Calculated properties

amorphous Ta2O5 between TiN(001) electrodes with 5.2 more O per nm², interstitial H (2.4 Å into the amorphous Ta2O5 from the electrode's outer plane; nearest its centre are H at 0.0 Å, O at 1.0 Å and O at 2.3 Å) in a stack by PBEsol on r2SCAN geometries (remark: atoms' shifts narrowly missed their lab check; one small model of the interface) => defect-induced Ta 4f XPS binding energy shift in the initial-state approximation, averaged over 2 atoms located 3.6 Å from the center of the defect 0.04 eV